Pt<sub>7</sub>Rh<sub>2</sub> (Fmmm, orthorhombic) by r2SCAN -> softest optical mode frequency at q = 0 (negative if unstable) 99.67 1/cm
Al<sub>8</sub>Cu<sub>4</sub>Zr (I4/mmm, tetragonal) by PBEsol -> softest optical mode frequency at q = 0 (negative if unstable) 84.52 1/cm
AlIn<sub>2</sub>As<sub>3</sub> (I4/mmm, tetragonal) by PBEsol -> softest optical mode frequency at q = 0 (negative if unstable) 27.91 1/cm
AlScLa<sub>2</sub>O<sub>6</sub> (C2/m, monoclinic) by SevenNet-0+D3(BJ) (machine-learned potential) -> softest optical mode frequency at q = 0 (negative if unstable) 63.30 1/cm
MgLaNi2As2 (P-3m1) by PET-OMat-S (machine-learned potential) -> softest optical mode frequency at q = 0 (negative if unstable) 102.4 1/cm
Zr<sub>3</sub>HfSb<sub>2</sub>As<sub>2</sub> (P3m1, trigonal) by SevenNet-0 (machine-learned potential) -> softest optical mode frequency at q = 0 (negative if unstable) 51.79 1/cm
BiIn<sub>4</sub>Te<sub>3</sub> (I4/mmm, tetragonal) by PET-MAD-S 1.6 (machine-learned potential) -> softest optical mode frequency at q = 0 (negative if unstable) 26.22 1/cm
Fe<sub>2</sub>PdB (Cmcm, orthorhombic) by PET-OMat-S (machine-learned potential) -> softest optical mode frequency at q = 0 (negative if unstable) 118.5 1/cm
VAg<sub>3</sub>S<sub>3</sub>Te (R3m, rhombohedral) by SevenNet-l3i5 (machine-learned potential) -> softest optical mode frequency at q = 0 (negative if unstable) 25.43 1/cm
Co<sub>4</sub>Ir<sub>3</sub> (Imm2, orthorhombic) by SevenNet-0 (machine-learned potential) (remark: not the ground state) -> softest optical mode frequency at q = 0 (negative if unstable) 49.01 1/cm
CdI2-type hafnium diselenide by rev-vdW-DF2 -> softest optical mode frequency at q = 0 (negative if unstable) 94.72 1/cm
NbSc<sub>2</sub>B<sub>6</sub> (P6/mmm, hexagonal) by PET-OMAD-S (machine-learned potential) -> softest optical mode frequency at q = 0 (negative if unstable) 260.6 1/cm
rhombohedral arsenic, biaxially strained by +1.2% in the (0001) plane by rev-vdW-DF2 -> softest optical mode frequency at q = 0 (negative if unstable) 158.6 1/cm
CdAu<sub>2</sub>GeSe<sub>3</sub>Te (Cm, monoclinic) by MACE-MPA-0 (machine-learned potential) -> softest optical mode frequency at q = 0 (negative if unstable) 11.80 1/cm
Mo<sub>5</sub>Ta<sub>2</sub> (C2/m, monoclinic) by MACE-MPA-0 (machine-learned potential) -> softest optical mode frequency at q = 0 (negative if unstable) 107.3 1/cm
Al<sub>4</sub>Te<sub>2</sub>SeS (R3m, rhombohedral) by HSE06+D3(BJ) -> softest optical mode frequency at q = 0 (negative if unstable) 26.66 1/cm
ZnRu<sub>2</sub>W (P4/mmm, tetragonal) by HSE06 -> softest optical mode frequency at q = 0 (negative if unstable) 108.7 1/cm
Ca<sub>2</sub>N<sub>2</sub>S (C2/c, monoclinic) by SevenNet-0 (machine-learned potential) (remark: doubtful) -> softest optical mode frequency at q = 0 (negative if unstable) 82.21 1/cm
Al<sub>2</sub>Cu<sub>3</sub>La (P6/mmm, hexagonal) by PBEsol -> softest optical mode frequency at q = 0 (negative if unstable) -30.39 1/cm
Ba2Li3Se2Te2 (I4/mmm) by PET-OMAD-S (machine-learned potential) -> softest optical mode frequency at q = 0 (negative if unstable) -241.3 1/cm
PtAg2CuIn2 (P3m1) by SevenNet-0 (machine-learned potential) -> softest optical mode frequency at q = 0 (negative if unstable) 31.20 1/cm
InCoRuV (P4mm, tetragonal) by PBEsol -> softest optical mode frequency at q = 0 (negative if unstable) 120.8 1/cm
CoFeSe<sub>3</sub> (Cmc2<sub>1</sub>, orthorhombic) by SevenNet-l3i5 (machine-learned potential) -> softest optical mode frequency at q = 0 (negative if unstable) 88.80 1/cm
Nb3Mn5Co3Ga (P3m1) by PET-OMat-S (machine-learned potential) -> softest optical mode frequency at q = 0 (negative if unstable) 99.30 1/cm